Simulation summary

## MgCuAl2(001) surface [#63], 10.6 Å thick film
DFT-PBE results
electronic density of states near the Fermi level (within about 0.2 eV): 0.458 states/eV per atom